RuRhCo2Al4 in I4/mmm
functional: r2SCAN meta-GGA
formation energy: -0.8 eV per atom

trigonal Nb2Ti3V4 in P-3m1, #164
functional: HSE06 hybrid DFT
formation energy: 0.0 eV per atom

orthorhombic chromium monosilicide (CrSi) in P2_12_12_1, #19
functional: MACE-MPA-0 (machine-learned potential)
formation energy: -0.3 eV per atom
experiment: CrSi (P213): formation enthalpy -53.3 kJ/mol, or -0.276 eV/atom (298 K, Knudsen effusion mass spectrometry)

orthorhombic NiSiP2 in Ima2, #46
functional: DFT (PBEsol)
formation energy: -0.3 eV per atom

triclinic Hf4CN2 in P1, #1, ordered P1 structure with 75% unlike-atom pairs
functional: MACE-MPA-0 (machine-learned potential)
formation energy: -1.3 eV per atom

tetragonal Ir4HgGa3 in P4/mmm, #123
functional: SCAN
remark: doubtful: it includes the strain energy of another functional's geometry
formation energy: 0.0 eV per atom

monoclinic Ca3MgTe4O16 in C2, #5
functional: r2SCAN meta-GGA
formation energy: -1.9 eV per atom

trigonal Sn3ZrS3Se5 in P3m1, #156
functional: MACE-MPA-0 (machine-learned potential)
remark: doubtful: it includes the strain energy of another functional's geometry
formation energy: -0.6 eV per atom

hexagonal strontium diiodide (SrI2) in P6_3/mmc, #194
functional: r2SCAN meta-GGA
formation energy: -1.9 eV per atom
experiment: SrI2 (Pbca): formation enthalpy -558.1 kJ/mol, or -1.928 eV/atom (298 K)

orthorhombic MnFePt6Ni in Fmm2, #42
functional: DFT (PBEsol)
formation energy: -0.2 eV per atom

monoclinic Ag2Al2SeS3 in C2/m, #12
functional: PET-OMAD-S (machine-learned potential)
formation energy: -0.6 eV per atom

hexagonal LaAuSn in P6_3mc, #186
functional: DFT-LDA
remark: doubtful: it includes the strain energy of another functional's geometry
formation energy: -0.9 eV per atom

cubic NiSeTe in P2_13, #198
functional: r2SCAN meta-GGA
formation energy: -0.2 eV per atom

P4Te3 in R-3m
functional: SevenNet-l3i5 (machine-learned potential)
remark: doubtful: it relaxed to a cell whose proportions differ from the given one's by over 8%
formation energy: 0.2 eV per atom

PbSnMgTe3 in C2/c, C2 order with 71% unlike pairs
functional: DFT (PBEsol)
remark: doubtful: a label or description may not fit the structure that was computed
formation energy: -0.5 eV per atom

PbZn3Se3Te in Pmm2
functional: TM
remark: doubtful: it includes the strain energy of another functional's geometry
formation energy: -0.4 eV per atom